Simulation summary

Ga<sub>2</sub>TeSe (space group P-6m2, No. 187), -0.8% uniaxial strain parallel to [1-100]
functional: PBE+D3(BJ)
mean transverse strain: 0.184 %